DFT results

With LAK on r2SCAN geometries, we obtain for a Zn atom (bonded to 4 O at 1.91 to 2.04 Å) in amorphous In-Zn oxide (In:Zn = 1:2) (defect-free, quenched sample 6) (remark: such values missed their lab check; a learned potential made the glass) a ⁶⁷Zn quadrupole coupling constant (C_Q) of 30.3 MHz. Calculations on a Zn atom (bonded to 4 O at 1.90 to 2.16 Å) in non-crystalline Ga-Zn oxide of metal composition Ga:Zn = 1:5 (defect-free, melt-quenched sample 6) with LAK on r2SCAN geometries (remark: such values missed their lab check; a learned potential made the glass) yield a ⁶⁷Zn quadrupole coupling constant (C_Q) of -19.7 MHz. Calculations on a Zn atom (bonded to 4 O; 3.98 Å from the defect) at an O vacancy with one H 3.5 Å away (charge -1; as H on metal; the missing O was bonded to 1 In and 3 Zn; the metals nearest to the vacant site are In at 1.6 Å, Zn at 1.9 Å, Zn at 2.6 Å, Zn at 2.6 Å and Zn at 3.0 Å) in non-crystalline In-Zn oxide of metal composition In:Zn = 1:5 with LAK on r2SCAN geometries (remark: such values missed their lab check; a learned potential made the glass; metals trap two of the electrons, and in HSE06 such forms are almost never as stable as charge +1; includes a lasting rearrangement of the glass) yield a ⁶⁷Zn quadrupole coupling constant (C_Q) of 45.7 MHz. Calculations on a Zn atom (bonded to 4 O; 2.69 Å from the defect) at interstitial H (charge -1; as a hydroxyl; nearest metals Zn at 2.4 Å, Zn at 2.5 Å, Ga at 2.6 Å, Ga at 2.7 Å and Zn at 2.7 Å) in amorphous Ga-Zn oxide (Ga:Zn = 1:1) with LAK on r2SCAN geometries (remark: such values missed their lab check; a learned potential made the glass; metals trap two of the electrons; includes a lasting rearrangement of the glass; the sign means little, as η is near 1) yield a ⁶⁷Zn quadrupole coupling constant (C_Q) of 20.4 MHz. Calculations on a Zn atom (bonded to 4 O at 1.86 to 2.30 Å) in non-crystalline Ga-Zn oxide of metal composition Ga:Zn = 1:2 (defect-free, melt-quenched sample 6) with LAK on r2SCAN geometries (remark: such values missed their lab check; a learned potential made the glass; the sign means little, as η is near 1) yield a ⁶⁷Zn quadrupole coupling constant (C_Q) of 42.6 MHz.